Simulation summary

| formula | symmetry | case | theory | remark | result |
|---|---|---|---|---|---|
| SiI₂OCH(CH₃)₂* decomposition to SiIOCH(CH₃)₂* + I* on the Si termination of C49-TiSi₂(021) in the a < c < b cell setting | - | - | rev-vdW-DF2 | not checked against measurements | reaction energy (each species adsorbed separately) -0.76 eV |
| oxygen loss from adsorbed CH₃C(O)CHC(CH₂)O (CH₃C(O)CHC(CH₂)O* → CH₃CCHC(CH₂)O* + O*) on the Ni/Si-terminated NiSi(010) slab with bulk axes b < a < c | - | - | RPBE//rev-vdW-DF2 | not checked against measurements | reaction energy (each species adsorbed separately) -0.71 eV |
| Ti-decorated Σ9 (221)[11̄0] symmetric tilt grain boundary in fcc Ir | - | taking the place of iridium atoms, 4.51 solute atoms per square nanometre | DFT-r2SCAN | - | shortest Ti-Ir distance 2.64 Å; shortest Ti-Ti distance 2.72 Å; Bader charge of the Ti solute 1.54 e; expansion normal to the boundary, relative to the clean one 0.00 Å |
| PbZrO3 | Pbam | Cd on Zr's site, with the pure elements as reservoirs | r2SCAN with HSE06 band edges | not checked against measurements | formation energy with Fermi level in mid gap 7.32 eV; most stable charge with Fermi level in mid gap -2 e |
| a-In–Ga–Zn–O with cation ratio In:Ga:Zn = 1:1:4 | - | Zn atom (bonded to 4 O; 3.14 Å from the defect) at interstitial H (charge -1; as a hydroxyl; nearest metals Zn at 2.5 Å, Zn at 2.7 Å, Zn at 2.8 Å, Zn at 2.8 Å and Ga at 3.0 Å) | HSE06 on r2SCAN geometries | such values missed their lab check; a learned potential made the glass; metals trap two of the electrons, and in HSE06 such forms are almost never as stable as charge +1; the sign means little, as η is near 1 | quadrupole coupling C_Q of ⁶⁷Zn -13.6 MHz |
| α-Al₂O₃ | - | complex of substitutional Hf on the Al site and substitutional Ge on the Al site, charge +1, spin 1/2, about C3 symmetry, nucleus: O with 1 Ge at 1.83 Å and 3 Al at 1.88 to 2.05 Å, 1.83 Å from the atom with the most spin, mean of 3 alike | DFT-HSE06 | this charge is never the stable one | isotropic ¹⁷O hyperfine coupling a -65.7 MHz; axial ¹⁷O hyperfine coupling b (A∥ = a + 2b) -11.0 MHz; quadrupole coupling eQVzz/h of ¹⁷O -3.83 MHz; field-gradient asymmetry η 0.77; net spin on the atom (in its Voronoi cell) 0.063 electrons; net s spin on the atom (in its PAW sphere) 0.007 electrons |
| bare monoclinic HfO2(-111) | - | I atom (bonded to Hf, and to 2 Hf of the surface) of intact adsorbed HfI4, coverage 0.76 per nm² | r2SCAN ΔSCF on r2SCAN+rVV10 geometries | not checked against measurements | core-level I 3d5/2 binding-energy shift (relative to I bonded to Hf in gaseous HfI4) -1.64 eV; initial-state part of the I 3d5/2 shift (relative to I bonded to Hf in gaseous HfI4) -0.48 eV; final-state (screening) part of the I 3d5/2 shift (relative to I bonded to Hf in gaseous HfI4) -1.16 eV |
| a-In–Ga–Zn–O with cation ratio In:Ga:Zn = 1:2:1 | - | O atom (bonded to 2 In and 2 Ga; 3.55 Å from the defect) at an O vacancy holding one H (charge +1; as H on metal; the missing O was bonded to 2 In, 1 Ga and 1 Zn; nearest metals Zn at 2.0 Å, In at 2.2 Å, In at 2.3 Å, Ga at 2.5 Å and In at 3.3 Å) | LAK on r2SCAN geometries | such values missed their lab check; a learned potential made the glass | quadrupole coupling C_Q of ¹⁷O 1.90 MHz |
| one HCl molecule on free-standing graphene with a six-atom hole (one ring) | - | in its physisorption well | r2SCAN+rVV10 | the molecule can also react with the sheet | Cl-H bond length in the molecule 1.284 Å; largest displacement of an atom of the sheet 0.02 Å; net spin moment 0.00 μB; size of the largest atomic moment that opposes the main one (in its PAW sphere) 0.58 μB; size of the largest atomic moment (in its PAW sphere) 0.58 μB |
| a-In–Ga–Zn–O with cation ratio In:Ga:Zn = 2:1:3 | - | H atom (of a hydroxyl; nearest O at 1.014 and 1.61 Å; its O has Zn at 2.05 Å (which has 5 O), Zn at 2.09 Å (5 O), In at 2.27 Å (6 O)) at interstitial H (charge -1; as a hydroxyl; nearest metals Zn at 2.2 Å, In at 2.4 Å, In at 2.6 Å, Zn at 2.7 Å and Zn at 2.8 Å) | DFT-r2SCAN | such values missed their lab check, which had only other elements; a learned potential made the glass; it may ionize in a larger cell; metals trap two of the electrons, and in HSE06 such forms are almost never as stable as charge +1 | quadrupole coupling C_Q of ²H 0.159 MHz; field-gradient asymmetry η 0.09 |
| amorphous Al2O3 between TiN(001) electrodes with 5.2 more O per nm² | - | O atom (bonded to 1 Si at 1.71 Å and 2 Al at 2.00 Å; bonded to the added Si; 3.8 Å into the amorphous Al2O3 from the electrode's outer plane) at Si on Al's site (2.2 Å into the amorphous Al2O3 from the electrode's outer plane) in a stack | PBEsol ΔSCF on r2SCAN geometries | atoms' shifts narrowly missed their lab check; one small model of the interface; the stack has a lower, rebuilt form; the oxide's binding energies are probably too high | core-level O 1s binding energy (from the Fermi level, calibrated to one measured line) 530.76 eV |
| zincblende GaAs | F4̄3m | complex of an As vacancy and substitutional Si on the As site, charge +1, spin 1/2, about Cs symmetry, nucleus: Ga with 4 As at 2.45 to 2.47 Å, 4.02 Å from the atom with the most spin, mean of 2 alike | DFT-HSE06 | this charge is never the stable one; the isotropic part lacks core polarization | principal ⁶⁹Ga hyperfine value (smallest in size) 48.8 MHz; principal ⁶⁹Ga hyperfine value (middle in size) 49.9 MHz; principal ⁶⁹Ga hyperfine value (largest in size) 61.8 MHz |
| β-Si3N4(0001) with 6.0 NH2 and 6.0 NH per nm² | - | band of the symmetric C-H stretch of CH3 bonded to O (2 modes per cell) at the reacting site after the step N-H* + Si(nPr)(OMe)3 → N-Si(nPr)(OMe)2* + MeOH, 1.5 nm² cell | r2SCAN+rVV10 | not checked against measurements; the product may have lower forms | infrared intensity (per cell, field normal to the surface) 32 km/mol |
| near-interfacial germanium vacancy in a SiO₂/Si₀.₅Ge₀.₅ heterostructure ((001) orientation, Si₀.₅Ge₀.₅ strained to match Si) | - | at a depth of 6.4 Å in the Si₀.₅Ge₀.₅ from interface 1, with 2 Ge + 2 Si as nearest neighbors | DFT-HSE06 | one site in one model; shallow levels aren't counted; a nearby site is lower; a lower state of another sort isn't counted | stable charge with the Fermi level at the VBM of Si0.5Ge0.5 0.00 e; stable charge with the Fermi level at the CBM of Si0.5Ge0.5 -2 e |
| ZrHfO₄ | Pc | complex of substitutional W on the Hf site and substitutional Al on the Zr site, polar orthorhombic phase, Hf and Zr in alternate (001) planes, charge -1, spin 1, about C1 symmetry, nucleus: Hf with 7 O at 2.05 to 2.24 Å, 3.46 Å from the atom with the most spin | r2SCAN on HSE06 geometries | - | net spin on the atom (in its Voronoi cell) 0.004 electrons |
| bixbyite-phase In₂O₃(111) after hydroxylation, with 3.4 OH/nm² in bridging positions | - | surface O atom (bonded to H and In, and to In of the adsorbate; 0.8 Å above the adsorbate-free surface's top heavy atom) beside the adsorbed product of the step O-InMe2* + H2O2 → O-InMe(OMe)* + H2O (earlier: InMe3 binds at O-H and loses Me as CH4), at a coverage of 0.56/nm² | HSE06 ΔSCF on r2SCAN+rVV10 geometries | its lab check passed, but had no case like this; the product may have lower forms | core-level O 1s binding energy (from the vacuum level of the adsorbate-free surface, calibrated to one measured line) 535.92 eV; core-level O 1s binding-energy shift (relative to the substrate's own line) 2.09 eV |
| 4H-SiC | P63mc | Be on Si's site next to P on C's site, 4H polytype, charge +1, on the Si site with 4 C at 1.89 to 1.90 Å and the C site with 4 Si at 1.89 Å, atom: Si with 3 C at 1.85 to 1.88 Å and 1 P at 2.19 Å, 2.2 Å from the defect | HSE06 ΔSCF on r2SCAN geometries | such values missed their lab check; the ground state's spin is unsure; the frozen core may make Si's shifts 10 to 20% too large | core-level Si 2p binding-energy shift (relative to the same site in the perfect crystal) 0.35 eV; core-level Si 2p binding-energy shift (relative to the mean over Si's sites in the perfect crystal) 0.37 eV |
| MgO(100) (clean surface) | - | C atom (bonded to 3 H and C; one of 2 alike) of intact adsorbed acetylacetone (enol), at a coverage of 0.71/nm² | PBEsol ΔSCF on r2SCAN+rVV10 geometries | not checked against measurements; at best metastable, as a reacted form is lower | core-level C 1s binding-energy shift (relative to C bonded to 3 H and C in gaseous Hacac, a mean over 2 such atoms) -0.64 eV |
| the gas-phase protolysis MoOCl4 + HBr → MoOBrCl3 + HCl | - | - | CCSD(T)//ωB97X-D3(BJ) | the same calculation in ωB97M-V missed its lab check on transition metals' reaction enthalpies | reaction enthalpy at 298 K -6.7 kJ/mol |
| reaction Cu(acac)2(g) + 4 AlCl3(g) → Cu(s) + 4 AlCl(g) + 3 C2H2(g) + 4 CO(g) + 8 HCl(g) | - | acac: acetylacetonate | ωB97M(2) with measured sublimation enthalpies | the same calculation in ωB97M-V missed its lab check | reaction enthalpy at 298 K 23.79 eV |
| wurtzite AlN | P6₃mc | complex of substitutional Ca on the Al site and substitutional B on the Al site, ground-state structure at each charge state q | DFT-HSE06 | not checked against measurements | change in formation energy at a hydrostatic volume change of -1.5% (charge 0) 165 meV; change in formation energy at a hydrostatic volume change of +1.5% (charge 0) -167 meV; change in formation energy at -2% biaxial strain in the (001) plane (charge 0) 414 meV; change in formation energy at +2% biaxial strain in the (001) plane (charge 0) -506 meV; change in formation energy at -1% strain under uniaxial stress along [100] in the most favourable orientation (charge 0) -7 meV; change in formation energy at +1% strain under uniaxial stress along [100] in the most favourable orientation (charge 0) -133 meV |
| beta-Ga₂O₃ | - | complex of a H interstitial and a Ga vacancy, Ga site, CN = 4 (O), d_avg = 1.84 Å, M = 2 μB (q = 0), 1 μB (q = -1), metastable at q = 0 | DFT-HSE06 | one charge is never the lowest (negative U); the spin is unsure; the carrier changes its orbital on the way; such barriers missed their lab check, and real ones can be far lower | Marcus capture barrier (electron capture at charge 0) 0.71 eV |
| amorphous Ga-Zn oxide (Ga:Zn = 5:1) | - | O atom (neighbours Ga at 1.85 Å (which has 5 O), Ga at 1.87 Å (4 O), Ga at 2.02 Å (5 O); 1.45 Å from the defect) at an O vacancy (charge +2; the missing O was bonded to 3 Ga; nearest metals Ga at 1.8 Å, Ga at 2.0 Å, Ga at 2.4 Å, Ga at 3.2 Å and Ga at 3.2 Å) | DFT-r2SCAN | not checked against measurements; a learned potential made the glass; without the cell's charged background, about 0.2 eV higher per unit of positive charge; with the core hole its sign may differ | initial-state O 1s binding-energy shift (relative to its element's mean in the defect-free film) 0.23 eV; initial-state O 1s binding-energy shift (relative to the same atom without the defect) 0.55 eV |
| a-InZnO (In:Zn = 1:3) | - | In atom (neighbours O at 2.13, 2.15, 2.17, 2.19, 2.20 and 2.27 Å; nearest metal Zn at 3.03 Å), defect-free quenched configuration #6 | LAK ΔSCF on r2SCAN geometries | not checked against measurements; a learned potential made the glass | core-level In 3d binding-energy shift (relative to its element's mean in the defect-free film) -0.28 eV |